Simulation summary

We ran r²SCAN on HSE06 geometries on Mg on B's site next to interstitial H in BN (F-43m) (charge -1, spin 1/2, about C3v symmetry, nucleus: B with 4 N at 1.51 to 1.61 Å and 1 H at 1.61 Å, 1.61 Å from the atom with the most spin, mean of 3 alike) (remark: this charge is never the stable one) and found that its boron-11 quadrupole coupling constant (QCC) is -0.67 MHz and its Voronoi spin population of the atom is 0.001 electrons.